DD-r²SCAN predicts that a $\mathrm{Nb_{Si}}$ center in β-Si$_{3}$N$_{4}$ (P6$_{3}$/m) (total spin moment of 0 μB in the -3 charge state and 1 μB in the -4 charge state, with a metastable structure in the -3 charge state) (remark: one charge is never the lowest (negative U); an unsure charge correction; such values missed their lab check) has an emission width at 0 K (electron capture at charge -3) of 0.53 eV and an emission width at 0 K (hole capture at charge -4) of 0.54 eV.

RPBE at r²SCAN's lattice gives a $\mathrm{N_{i}}$ center in 4H-SiC (4H polytype, charge 0, Cs symmetry, local vibrational mode: the 3rd highest of 4) a harmonic wavenumber of 1023 cm-1.

LAK on r²SCAN geometries predicts that an O atom (bonded to 2 In and 1 Ga; 3.22 Å from the defect) at an O vacancy (charge +2; the missing O was bonded to 1 In and 2 Ga; nearest metals In at 2.0 Å, Ga at 2.6 Å, Ga at 2.7 Å, Zn at 3.1 Å and Zn at 3.3 Å) in amorphous InGaZnO_x (In/Ga/Zn molar ratio 2/1/1) (remark: such values missed their lab check; a learned potential made the glass) has a quadrupole coupling C_Q of ¹⁷O of 5.69 MHz.

ωB97M-V//ωB97X-D3(BJ) gives the gas-phase dissociation NiF(acac)⁺ → NiF + acac⁺ (rearranged) (acac: acetylacetonato) (remark: not checked against measurements; a ground state's spin is unsure; spin-contaminated) a dissociation energy at 0 K of 3.68 eV.

RPBE//rev-vdW-DF2 predicts that Al(N(CH$_{3}$)$_{2}$)(C$_{2}$H$_{5}$)$_{2}$(ad) dissociation to Al(C$_{2}$H$_{5}$)$_{2}$(ad) + N(CH$_{3}$)$_{2}$(ad) over Al$_{3}$Ta(110) (Al termination) has an activation barrier from the adsorbed reactant of 0.70 eV and an energy of the transition state relative to the gas-phase reactant of 0.15 eV.

r²SCAN+rVV10//rev-vdW-DF2 predicts that the reaction SiCH3* → CH3* + Si* on Si-terminated PtSi(011) (axes b < a < c) (remark: the same calculation in rev-vdW-DF2 missed its lab check) has an activation barrier from the adsorbed reactant of 1.53 eV.

TASK on r²SCAN geometries predicts that zinc-blende SiC (3C, F-43m) containing 4.5×10²⁰ Te atoms/cm³ in place of 0.926% of the C atoms (non-SOC calculation, ordered array of neutral impurities, host at its undoped r2SCAN lattice constants) (remark: the same calculation in HSE06 missed its lab check) has a calculated change in the band gap (undoped host with as many electrons in jellium) of -0.027 eV, an optical effective mass (undoped host with as many electrons in jellium) of 0.326 m_e and a unscreened plasma energy (undoped host with as many electrons in jellium) of 1.95 eV.

RPBE on r²SCAN geometries gives gallium on the tantalum sublattice at the γ$_{us}$ configuration for (110) slip by 1/2[1-11] in Ta (Im-3m) (remark: not checked against measurements) a segregation energy (on the site nearest the fault plane, negative if bound) of -0.162 eV.

LAK on r²SCAN geometries predicts that an O atom (bonded to 3 Ga and 1 Zn at 1.84 to 2.29 Å) in Ga-Zn-O in the amorphous phase (Ga:Zn at. ratio 5:1) (pristine, quenched model 2) (remark: such values missed their lab check; a learned potential made the glass; the sign means little, as η is near 1) has a quadrupole coupling C_Q of ¹⁷O of 3.44 MHz.

RPBE on rescaled rev-vdW-DF2 geometries gives fluorine interstitial in the subsurface region of Mo$_{3}$Si(110) (Si-terminated) (F: 1.5 at./nm², strongest-binding site ≤ 2.15 Å deep) (remark: the same calculation in rev-vdW-DF2 missed its lab check on pure metals) an absorption energy (F taken from gaseous HF minus ½ H2, negative if exothermic) of 4.57 eV and an energy relative to F on the surface of 5.54 eV.

transition-state theory on r²SCAN-D4//PBE0-D3(BJ) predicts that the gas-phase reaction Sn(OiPr)4 + HF → SnF(OiPr)3 + iPrOH (remark: not checked against measurements; the saddle lies below the separated products; the reactants first form a complex; the barrier from the reactants' complex may be much higher) has a log10 of the rate per molecule in s⁻¹ under 100 Pa of the co-reactant (400 °C) of 6.4.

DFT (LDA) predicts that Li/Sc co-substituted wurtzite ZnO with cation-site fractions of 4.17% Li and 4.17% Sc (fully relaxed, single Zn$_{44}$Li$_{2}$Sc$_{2}$O$_{48}$ SQS, single domain) (remark: the same calculation in r2SCAN+rVV10 missed its lab check) has a piezoelectric constant d33 of 13.7 pm/V, a piezoelectric constant d31 of -6.7 pm/V, a piezoelectric constant d15 of -13.8 pm/V and a piezoelectric constant d33,f of a clamped film (along c) of 6.40 pm/V.

RPBE at r²SCAN's lattice gives the $\mathrm{Mg_{Hf}}$–$\mathrm{C_{O}}$ pair in monoclinic HfO$_{2}$ (P2$_{1}$/c) (q = 0, 3-coordinate O site, point group C1) a bond length C-O (at the defect) of 1.331 Å.

B3LYP-D4/C-PCM gives the first transition state in the aqueous oxidation of the Si-Si bond of Si(OH)3-SiH3 (a cluster model of silicon) by H2O2 with NH3 (3 further explicit waters, etchant at 1 mol/L, its parts already together, multistep oxidation; at this point: Si-O forms) a Si-Si distance (bond to the leaving group) of 2.333 Å, a magnitude of the imaginary frequency of 106 cm-1, a Si-O distance (forming bond) of 2.325 Å and an angle between the forming bond and the bond to the leaving group of 78 degrees.

PBE0-D3(BJ)//ωB97X-D3(BJ) gives the gas-phase dissociative electron attachment e⁻ + InMe2(NHMe) → InMe(NHMe)⁻ + CH3 (remark: not checked against measurements) a thermochemical threshold energy at 0 K of 1.18 eV.

DFT (r2SCAN) gives an In atom (neighbours O at 2.14, 2.15, 2.22 and 2.27 Å; H at 1.77 Å; nearest metal Ga at 2.98 Å; 1.77 Å from the defect) at an O vacancy holding one H (charge +1; as H on metal; the missing O was bonded to 2 In and 1 Zn; nearest metals In at 1.9 Å, Zn at 2.3 Å, In at 2.6 Å, Ga at 2.9 Å and Ga at 3.3 Å) in amorphous InGaZnO_x (In/Ga/Zn molar ratio 3/2/1) (remark: not checked against measurements; a learned potential made the glass; includes a lasting rearrangement of the glass; without the cell's charged background, about 0.2 eV higher per unit of positive charge; with the core hole its sign may differ) an initial-state In 1s binding-energy shift (relative to its element's mean in the defect-free film) of 0.98 eV and an initial-state In 1s binding-energy shift (relative to the same atom without the defect) of 0.48 eV.

B3LYP-D4/C-PCM with no outer waters gives [SbCl$_{3}$(OH)$_{2}$]2− in water (five-coordinate, distorted square pyramid, S = 0) a shortest bond length from Sb to Cl of 2.660 Å, a longest bond length from Sb to Cl of 3.132 Å, a shortest bond length from Sb to hydroxide of 2.028 Å and a longest bond length from Sb to hydroxide of 2.056 Å.

LAK on r²SCAN geometries predicts that an In atom (neighbours O at 2.10, 2.16, 2.18, 2.25 and 2.61 Å; H at 1.91 Å; nearest metal In at 3.11 Å; 1.91 Å from the defect) at an O vacancy holding one H (charge +1; as H on metal; the missing O was bonded to 3 In; nearest metals In at 2.1 Å, In at 2.3 Å, In at 2.5 Å, In at 3.1 Å and In at 3.2 Å) in In-Zn-O in the amorphous phase (In:Zn at. ratio 5:1) (remark: such values missed their lab check, which had only other elements; a learned potential made the glass) has a quadrupole coupling C_Q of ¹¹⁵In of -197 MHz and a field-gradient asymmetry η of 0.30.

RPBE//r²SCAN+rVV10 gives the removal of one surface atom as CuH(g) on initially bare Cu(111), after adsorbing 18.2 H per nm² (0.66 nm² cell) (remark: not checked against measurements; an upper bound) a removal energy (at the easiest site found, with any ligands taken from the surface) of 2.93 eV.

BEEF-vdW on rescaled rev-vdW-DF2 geometries predicts that substitutional Cl at a site 3.8 Å below the Ir(100) surface (remark: the same calculation in rev-vdW-DF2 missed its lab check on pure metals; the real surface reconstructs, unlike this one) has a substitution energy (Cl taken from gaseous HCl minus ½ H2, Ir returned to solid Ir) of 5.08 eV.

optB88-vdW//r²SCAN+rVV10 gives the reaction [C4H9S]* + AlCl3 → Cl* + [C4H9S]AlCl2 at a full inhibitor layer of butanethiol (bound by BuSH → C4H9S* + ½ H2; 5.7 per nm²) on clean Ru(0001) (surface cell area 1.57 nm²) (remark: not checked against measurements; the top may be a constrained point on the way into the layer) a transition-state energy (relative to the separated reactants) of 1.63 eV.

PBE0-D3(BJ) predicts that the gas-phase reaction Ti(CH2SiMe3)Cl3 → TiCl3 + CH2SiMe3 has a bond dissociation enthalpy at 298 K of 228.6 kJ/mol and a reaction entropy at 298 K and 1 bar of 196 J/(mol K).

ωB97M-V/SMD//B3LYP-D4 gives the second intermediate state on the reaction path for B–O bond rupture by HF in water-solvated B(OH)$_{2}$-OB(OH)$_{2}$ (cluster model for B$_{2}$O$_{3}$) (3 further explicit waters, etchant at 1 mol/L, associative path; at this point: adduct) a B-O Wiberg bond order (bond to the leaving group) of 0.48, an intrinsic atomic orbital charge on the central B of 0.99 e, an intrinsic atomic orbital charge on the leaving O of -0.65 e and a B-F Wiberg bond order (new bond) of 0.75.

LAK ΔSCF on r²SCAN geometries gives an O atom (neighbours Ga at 1.75 Å (which has 4 O), Zn at 1.90 Å (4 O), In at 2.16 Å (4 O); 3.3 Å from the defect) at an O vacancy holding one H (charge -1; as H on metal; the missing O was bonded to 2 In and 2 Zn; nearest metals In at 1.7 Å, Zn at 1.8 Å, In at 2.1 Å, Zn at 2.3 Å and Ga at 3.4 Å) in low-density amorphous InGaZnO$_{4}$ (5.24 g/cm³) (remark: not checked against measurements; a learned potential made the glass; it may ionize in a larger cell; metals trap two of the electrons, and in HSE06 such forms are almost never as stable as charge +1; without the cell's charged background, about 0.2 eV higher per unit of positive charge) a core-level O 1s binding-energy shift (relative to its element's mean in the defect-free film) of -0.48 eV.